Bi<sub>2</sub>Ca<sub>2</sub>O<sub>5</sub> (space group #14), point defect Vac<sub>Bi</sub>, at the defect's most favorable μ limit
functional: r2SCAN with HSE06 band edges
remark: By its imaginary polar vibration the perfect crystal would distort at 0 K, and these numbers are for the undistorted form
formation energy (E<sub>F</sub> = E<sub>g</sub>/2): 0.55 eV